DFT results

Q: What does r²SCAN give for interstitial H next to interstitial N in 4H-SiC (P63mc) (4H polytype, charge 0, Cs symmetry, local vibrational mode: the highest of 8, mainly a stretch of C-H)?
A: The 1D anharmonic fundamental frequency along this mode is 2822 cm⁻¹, the ν$_{anh}$(0→2) is 5500 cm⁻¹, the anharmonic fundamental frequency with H replaced by D is 2093 cm⁻¹, the anharmonic H/D frequency ratio is 1.348 and the relative frequency shift due to anharmonicity Δν$_{anh}$/ν$_{harm}$ is -4.8 %.